Computed values

Calculations on NiSi in Pmmn (-1.5% uniaxial strain along [100]) with PET-OMat-S (machine-learned potential) yield an energy relative to the unstrained cell of 0.784 meV/atom and a uniaxial stress, positive in tension of -1.504 GPa.
With MACE-MPA-0 (machine-learned potential), we obtain for VTi₇ in P6̄m2 ((0001) biaxial strain, ε = +1%) an energy relative to the unstrained cell of 2.267 meV/atom and a mean in-plane stress, positive in tension of 2.172 GPa.
With PET-OMat-S (machine-learned potential), we obtain for In₂Ge₂O₇ in Fd3̄m ((001) biaxial strain, ε = -2%) an energy relative to the unstrained cell of 11.21 meV/atom and a mean in-plane stress, positive in tension of -8.440 GPa.
Calculations on Ti₂ZrBa₃O₉ in Cmmm (uniaxial [100] strain of +1.5%) with rigid-ion Morse (force field) yield an energy relative to the unstrained cell of 2.378 meV/atom and a uniaxial stress, positive in tension of 3.738 GPa.
With SevenNet-0 (machine-learned potential), we obtain for ordered SrHf₀.₅Ti₀.₅O₃ in Pmm2 ((001) biaxial strain, ε = +1.2%) an energy relative to the unstrained cell of 3.734 meV/atom and a mean in-plane stress, positive in tension of 3.687 GPa.
Calculations on SnHfLaNaO₆ in I4̄ (uniaxial [110] strain of +1.6%, laterally clamped) with DFT-r2SCAN yield an energy relative to the unstrained cell of 2.689 meV/atom and a uniaxial stress, positive in tension of 4.418 GPa.
Calculations on Nb₆CN₂ in P3̄m1 ((0001) biaxial strain, ε = -3%) with MACE-MPA-0 (machine-learned potential) yield an energy relative to the unstrained cell of 31.12 meV/atom and a mean in-plane stress, positive in tension of -12.21 GPa.
With DFT (LDA), we obtain for α-PbO2-type SnO2 in Pbcn (+2% biaxial strain in the (010) plane) an energy relative to the unstrained cell of 9.127 meV/atom and a mean in-plane stress, positive in tension of 6.081 GPa.
With SevenNet-0 (machine-learned potential), we obtain for Cu₄Na₂S₃ in C2/m ((010) biaxial strain, ε∥ = +2.4%, ε⊥ = 0) an energy relative to the unstrained cell of 5.166 meV/atom and a mean in-plane stress, positive in tension of 2.006 GPa.
Calculations on rock-salt NaBr ((001) biaxial strain, ε = +2.4%) with PET-OMat-S+D3(BJ) (machine-learned potential) yield an energy relative to the unstrained cell of 4.407 meV/atom and a mean in-plane stress, positive in tension of 1.083 GPa.
Calculations on ordered AlAs₀.₈₇₅Sb₀.₁₂₅ in Pm (uniaxial [010] strain of +1.2%) with MACE-MPA-0 (machine-learned potential) yield an energy relative to the unstrained cell of 0.921 meV/atom and a uniaxial stress, positive in tension of 1.036 GPa.
Calculations on ordered Mg₀.₅Zn₀.₅O in P4̄m2 ((001) biaxial strain, ε∥ = -3%, ε⊥ = 0) with DFT-r2SCAN yield an energy relative to the unstrained cell of 21.36 meV/atom and a mean in-plane stress, positive in tension of -10.02 GPa.
Calculations on perovskite MgGeO₃ (uniaxial [001] strain of +1.5%) with DFT-PBEsol yield an energy relative to the unstrained cell of 1.732 meV/atom and a uniaxial stress, positive in tension of 4.323 GPa.
With DFT (LDA), we obtain for SnTaSe₄ in P2/m (uniaxial [001] strain of +1.5%) (remark: doubtful: it includes the strain energy of another functional's geometry) an energy relative to the unstrained cell of 2.517 meV/atom.
Calculations on Ru₂MoNb in P4/mmm ((100) biaxial strain, ε = +0.75%) with PET-OMAD-S (machine-learned potential) yield an energy relative to the unstrained cell of 1.951 meV/atom and a mean in-plane stress, positive in tension of 2.743 GPa.
With DFT-PBE, we obtain for ordered Ge₂.₅Si₀.₅N₄ in Pm (uniaxial [001] strain of -1%) an energy relative to the unstrained cell of 0.854 meV/atom and a uniaxial stress, positive in tension of -2.125 GPa.
Calculations on MgZn7O8 in C2/m (-0.5% biaxial strain in the (001) plane) with DFT-PBEsol yield an energy relative to the unstrained cell of 0.480 meV/atom and a mean in-plane stress, positive in tension of -1.394 GPa.
With PET-OMat-S+D3(BJ) (machine-learned potential), we obtain for NbYBa₂O₆ in Fm3̄m (uniaxial [111] strain of +1.5%, laterally clamped) an energy relative to the unstrained cell of 2.431 meV/atom and a uniaxial stress, positive in tension of 3.301 GPa.
Calculations on 4H-SiC ((101̄0) biaxial strain, ε = +0.5%) with GFN1-xTB (tight binding) yield an energy relative to the unstrained cell of 0.793 meV/atom and a mean in-plane stress, positive in tension of 2.243 GPa.
Calculations on ordered Mg₀.₅Zn₀.₅S₀.₅Se₀.₅ in P3m1 (uniaxial [0001] strain of -0.8%) with DFT-PBEsol yield an energy relative to the unstrained cell of 0.402 meV/atom and a uniaxial stress, positive in tension of -0.654 GPa.
With PBE+D3(BJ), we obtain for ordered Cd₀.₅Zn₀.₅O in Pmc2₁ ((010) biaxial strain, ε = +2.25%) an energy relative to the unstrained cell of 4.954 meV/atom and a mean in-plane stress, positive in tension of 2.499 GPa.
Calculations on Pb7SnS4Se4 in Cmmm (-1.5% biaxial strain in the (100) plane) with DFT-PBE yield an energy relative to the unstrained cell of 4.032 meV/atom and a mean in-plane stress, positive in tension of -1.550 GPa.
Calculations on HfTiGe2 in Pmma (+0.75% biaxial strain in the (001) plane) with MACE-MPA-0 (machine-learned potential) yield an energy relative to the unstrained cell of 1.657 meV/atom and a mean in-plane stress, positive in tension of 1.962 GPa.
With BKS (force field), we obtain for SiO₂ in P6₂22 ((0001) biaxial strain, ε = +2%) an energy relative to the unstrained cell of 5.303 meV/atom and a mean in-plane stress, positive in tension of 3.078 GPa.
Calculations on ordered W₀.₇₅Mo₀.₂₅S₀.₅Se₁.₅ in Pm (uniaxial [010] strain of +1.5%) with PET-MAD-S 1.6+D3(BJ) (machine-learned potential) yield an energy relative to the unstrained cell of 2.766 meV/atom and a uniaxial stress, positive in tension of 2.839 GPa.
Calculations on tetragonal Zn₃P₂ ((100) biaxial strain, ε = -3%) with DFT-PBEsol yield an energy relative to the unstrained cell of 16.16 meV/atom and a mean in-plane stress, positive in tension of -4.785 GPa.
With DFT-PBE, we obtain for ordered Cd₀.₅Zn₀.₅WO₄ in P2 ((100) biaxial strain, ε = +1.6%) an energy relative to the unstrained cell of 3.541 meV/atom and a mean in-plane stress, positive in tension of 2.848 GPa.
Calculations on beta-Sn₃N₄ in P6₃/m ((112̄0) biaxial strain, ε = -1%) with PET-OMat-S+D3(BJ) (machine-learned potential) yield an energy relative to the unstrained cell of 1.737 meV/atom and a mean in-plane stress, positive in tension of -1.672 GPa.
Calculations on ordered Mg₀.₅Cd₀.₂₅Zn₀.₂₅Se in P4/mmm ((110) biaxial strain, ε = -2.25%) with DFT-PBEsol yield an energy relative to the unstrained cell of 8.907 meV/atom and a mean in-plane stress, positive in tension of -3.226 GPa.
Calculations on a freestanding sheet of ordered MoS₁.₅Se₀.₅ (biaxially strained in plane by +0.5%) with DFT-PBEsol yield an energy relative to the unstrained cell of 0.602 meV/atom and a mean in-plane stress, positive in tension of 0.814 N/m.
With CHGNet 0.3.0 (machine-learned potential), we obtain for CuPt-ordered InAs₀.₅Sb₀.₅ in R3m ((101̄0) biaxial strain, ε = -1%) an energy relative to the unstrained cell of 0.099 meV/atom and a mean in-plane stress, positive in tension of -0.033 GPa.
Calculations on Si₄C₃Ge in Amm2 (uniaxial [010] strain of +0.8%) with SevenNet-0 (machine-learned potential) yield an energy relative to the unstrained cell of 0.450 meV/atom and a uniaxial stress, positive in tension of 1.387 GPa.